DFT results

## Al7Cu [Pmmm, #47]
EAM (force field) results
volume per atom: 16.1 Å3/atom

## ZnMgSSe [I212121, #24]
PBEsol results
formation energy referenced to the P-4m2 phases of Zn2SSe and Mg2SSe: 10.49 meV/atom